Na2La(CO3)(PO4) (P21/m) / r²SCAN / theoretical least direct gap 4.54 eV